Calculated properties

LaNiZn (Pnma)
functional: DFT-r2SCAN
ρ: 7.48 g/cc
formation energy with respect to competing phases: 5 meV/atom
cohesive energy E_c: 3.71 eV per atom
D(E_F): 0.69 per eV per atom

Nd₅ErS₈ (I-4)
functional: r2SCAN+rVV10
ρ: 6.20 g/cc
formation energy with respect to competing phases: 64 meV/atom
D(E_F): 0.64 per eV per atom

SrHfO₃ (R-3)
functional: DFT-r2SCAN
incompressibility: 128 GPa

Cu2HgSiSe2S2 (C2)
functional: r2SCAN+rVV10
shear elastic modulus: 27 GPa
modulus of elasticity: 73 GPa

Zr₂BeAs(10-1) slab (P2₁/m)
functional: DFT-r2SCAN
specific surface energy: 2.0 J/m^2

InGa₁₅Te₈Se₃₂ (I-4)
functional: HSEsol
calculated VBM–CBM gap: 2.2 eV

As₄Te₃S₃ (Cm)
functional: r2SCAN+rVV10
ρ: 5.04 g/cc
formation energy with respect to competing phases: 53 meV/atom
cohesive energy E_c: 2.95 eV per atom

Sr₂InGe₃ (P3m1)
functional: DFT-r2SCAN
ρ: 5.17 g/cc
formation energy with respect to competing phases: 67 meV/atom
cohesive energy E_c: 3.46 eV per atom
D(E_F): 0.38 per eV per atom

LaAu₂Ga₂(112) slab (P4/nmm)
functional: DFT-r2SCAN
specific surface energy: 1.0 J/m^2

CaPd4Sn2 (P42/mnm)
functional: DFT-r2SCAN
total magnetic moment per atom: 0.0 μ_B/atom

CaTe3 (P-421m)
functional: DFT-HSE06
calculated VBM–CBM gap: 1.1 eV

Ba₅Ru₂O₁₀ (P6₃/mmc)
functional: DFT-r2SCAN
equilibrium crystal shape (ECS) elongation: 1.15
equilibrium crystal shape (ECS) flatness: 1
proportion of the equilibrium particle surface occupied by the dominant facet type: 74 %
area-averaged γ of the equilibrium crystal shape (ECS): 0.68 J/m^2
ΔE_f (5 nm particle): -2.257 eV per atom
sphericity of the equilibrium crystal shape: 0.91

TiSiO₄ (F-43m), Fᵢ defect
functional: DFT-r2SCAN
binding energy of a single interstitial F atom: 0.50 eV
relaxation volume Ω_rel of an interstitial fluorine atom: -76.9 Å³
difference in total cell magnetic moment (with minus without one interstitial F atom): 1 Bohr magnetons

SiSe(110) slab (Pnma)
functional: r2SCAN+D4
specific surface energy: 0.2 J/m^2

Nb2MnFe3 (P63/mmc)
functional: DFT-PBEsol
shear elastic modulus: 117 GPa
modulus of elasticity: 302 GPa

Ni15InSi8O32 (Cm)
functional: r2SCAN+U
incompressibility: 218 GPa